| compound | space group | case | method | remark | result | observed |
|---|---|---|---|---|---|---|
| (010) orthorhombic Mg5SSe4 surface | Immm | 5.4 Å thick film | rVV10 | - | ionization potential (IP) 5.53 eV | - |
| (100) tetragonal Cu2P surface | P4/nmm | 10.9 Å thick film | mBEEF | doubtful | work function 5.15 eV | - |
| (110) tetragonal V5MoFe4 surface | P4/mmm | 4.1 Å thick film | MACE-MPA-0 (machine-learned potential) | - | E_surf 2.32 J/m2 | - |
| monoclinic Y2O3 | C2/m | (001) surface, 22.5 Å film | hybrid DFT (HSE06) | - | E_surf 2.37 J/m2 | Y2O3 (monoclinic, C2/m): mean surface energy 2.78 J/m² (surface enthalpy) |
| trigonal AgCu3Al6 | P3m1 | substitutional tin on the aluminum site (site 4 of 6), 1 out of 24 | hybrid DFT (HSE06) | - | average DOS within approximately ±0.4 eV of the Fermi level 0.236 states/eV per atom | - |
| monoclinic Ca2HgBr6 | C2/m | sheet, 2 layers thick | rVV10 | - | cleavage energy 0.24 J/m2 | - |
| monoclinic MgB2F8 | C2/m | - | rVV10 | - | me* 0.63 m0 | - |
| (11-20) rhombohedral Sc2AsSe surface | R-3m | 7.6 Å thick film | DFT-PBEsol | - | E_surf 1.26 J/m2 | - |
| tetragonal MgLa2Ga2 | P4/mbm | substitutional lithium on the gallium site, 1 out of 12 | hybrid DFT (HSE06) | - | substitutional energy 1.20 eV | - |
| tetragonal Y2IrNi3As4 | P-4m2 | neutral interstitial iridium, 30-atom supercell | DFT-PBEsol | doubtful: a label or description may not fit the structure that was computed | average DOS within approximately ±0.4 eV of the Fermi level 0.450 states/eV per atom | - |
| tetragonal Pt6CuIn | P4/mmm | neutral platinum vacancy (next to 4 Cu and 8 Pt), relative to the pure elements, supercell of 32 atoms | OFR2 | doubtful: it includes the strain energy of another functional's geometry | defect formation energy 1.69 eV | - |
| tetragonal AgIn4 | I4/m | - | DFT (LDA) | - | average DOS within approximately ±0.2 eV of the Fermi level 0.456 states/eV per atom | - |